First-principles data

InBi (P42/mnm) was studied in r²SCAN+rVV10, where its magnetic moment per atom equals 0.00 μ_B/atom.

orthorhombic Ca3SiSe5 (Pbcm, #57) was studied in r²SCAN, where its magnetic moment per atom equals 0.00 μ_B/atom.